compound, method, remark, migration energy of the S–vacancy pair on Cu sites along [1-10] [eV], migration energy of the S–vacancy pair on Cu sites along [22-1] [eV], S interstitial(cy) migration barrier along [1-10] [eV], S interstitial(cy) migration barrier along [22-1] [eV]
S diffusion along the Σ9 (114)[1-10] symmetric tilt grain boundary in fcc Cu, GGA-PBEsol, the same calculation in r2SCAN missed its lab check, 0.65, 0.88, 0.37, 1.23